Computed values

[HSE06] cubic Sc2O3 in Ia-3, Nb on Sc's site, on the 8a site with 6 O neighbours at a mean 2.12 Å: maximum stable charge state, q_max = 2 e